Calculated properties

formula; symmetry; system; theory; remark; result; expt.
BaAg2In2; Pnma; (201) surface; DFT-r2SCAN; -; surface energy 0.71 J m⁻²; -
GaNb36Si23; Pmm2, no. 25; (110) slab; DFT-r2SCAN; -; surface energy 2.19 J m⁻²; -
ScYS2; R-3m, no. 166; -; r²SCAN+rVV10; -; "rigidity modulus 53 GPa; Young's modulus 136 GPa"; -
Ga4RuCo3; Pmmm, no. 47; -; DFT-r2SCAN; -; average volume per atom 12.2 Å³ per atom; -
Ba24Te15SeO72; P3m1, no. 156; -; DFT-r2SCAN; -; "theoretical density 6.26 g/cc; decomposition energy (negative if stable) 12 meV/atom; cohesive energy (E_coh) 4.73 eV atom⁻¹"; -
ZnReTi2; Fm-3m, no. 225; -; DFT-r2SCAN; -; "rigidity modulus 70 GPa; Young's modulus 187 GPa"; -
rock-salt PbPo; -; -; DFT-HSE06; -; computed bandgap 0.65 eV; -
Sr8CeZr7O24; P-1; (11-1) surface; DFT-r2SCAN; -; surface energy 1.25 J m⁻²; -
ScAuO2; P6_3/mmc, no. 194; -; r²SCAN+rVV10; -; "theoretical density 8.33 g/cc; cohesive energy (E_coh) 5.89 eV atom⁻¹"; -
GeAs4S8; F-43m, no. 216; -; r²SCAN+rVV10; -; net magnetic moment μ 0.00 μ_B/atom; -
orthorhombic CdP2; -; -; DFT-r2SCAN; -; bulk modulus B 62 GPa; -
LiBaBS3; P21/c; -; DFT-r2SCAN; -; "theoretical density 3.21 g/cc; decomposition energy (negative if stable) -16 meV/atom; cohesive energy (E_coh) 4.59 eV atom⁻¹"; -
Nd4Ti3SnO14; R-3m; -; DFT-r2SCAN; -; average volume per atom 12.8 Å³ per atom; -
SrP3; C2/m, no. 12; -; DFT-HSE06; -; "computed minimum direct band gap 0.96 eV; computed band gap including spin-orbit coupling 0.96 eV; theoretical density 3.37 g/cc; decomposition energy (negative if stable) -32 meV/atom"; -
InCuGeS4; I-4, no. 82; (100) slab; HSE06, as a correction to r²SCAN+rVV10; -; "IP_HSE06 7.27 eV; HSE06 electron affinity 4.77 eV"; -
La2InBi4; P-4m2; -; r²SCAN+rVV10; -; average volume per atom 32.7 Å³ per atom; -
Hf3Sr2O8; C2/m, no. 12; start: r²SCAN; G0W0@r²SCAN; -; "G0W0-corrected r2SCAN minimum direct band gap 6.97 eV; G₀W₀/r²SCAN gap difference Eg(direct) − Eg(fundamental) 0.22 eV"; -
Al2Mn3Ge; Cmmm, no. 65; (131) slab; RPBE; -; Ead of N using RPBE -0.35 eV; -
PtLaSi; P2_13, no. 198; (502) slab; DFT-r2SCAN; -; work function φ 3.47 eV; -
Mg33Pt16Sn15; Fmm2; no spin; DFT-r2SCAN; -; "theoretical density 7.60 g/cc; cohesive energy (E_coh) 3.67 eV atom⁻¹; DOS(EF) 0.156 per eV per atom"; -
Cr2MgF12; P-1, no. 2; -; r²SCAN+U+rVV10; -; average volume per atom 11.8 Å³ per atom; -
ZnCu2SiTeSe3; Cm, no. 8; (111) slab; DFT-r2SCAN; -; surface energy 0.43 J m⁻²; -
SnGaCo3S2; R-3m, no. 166; (0001) slab, no spin; r²SCAN+rVV10; -; surface energy 1.03 J m⁻²; -
GdTlK2I6; C2, no. 5; -; DFT-r2SCAN; the magnetic order is undecided; "maximum local magnetic moment 7.01 μ_B; μ_0M_s 0.17 T; energy change from FM to the most stable non-FM ordering 0.0 meV per magnetic atom"; -
Y6MnTe2; P-62m; -; DFT-r2SCAN; -; computed bandgap 0.00 eV; -
Zn4CdTe5; I-4, no. 82; -; DFT-HSE06; -; computed bandgap 2.06 eV; -
SnGaCa2N; P2_1/m, no. 11; (012) slab; DFT-r2SCAN; -; surface energy 0.54 J m⁻²; -
CaCdSi2As4; I-4; -; DFT-HSE06; -; "computed minimum direct band gap 0.85 eV; computed band gap including spin-orbit coupling 0.83 eV"; -
BiAl2Se4; P4/nnc; neutral Se vacancy, Se-rich; DFT-r2SCAN; -; defect formation energy 3.30 eV; -
clausthalite (PbSe); -; element: Pb; r²SCAN+rVV10, harmonic; -; "r2SCAN frequency of the lowest optical mode at Γ (negative values denote imaginary frequencies) 44 cm^-1; max. phonon frequency at q = 0 (r2SCAN, without NAC) 44 cm^-1; lowest r2SCAN vibrational frequency among modes that double the unit cell (negative for an imaginary mode) 35 cm^-1; r2SCAN imaginary soft-mode frequency (most negative value, 0 if none) 0 cm^-1; phonon cutoff frequency from r2SCAN 156 cm^-1; mode-averaged phonon frequency ω_avg from the r2SCAN meta-GGA 82 cm^-1"; zone-centre TO phonon = 44 cm⁻¹ (300 K)
Zn2GeO4; P4_122, no. 91; (001) slab; DFT-r2SCAN; -; surface energy 1.11 J m⁻²; -
Pr3Si2S8Br; C2/c, no. 15; -; DFT-r2SCAN; -; E_form -1.74 eV atom⁻¹; -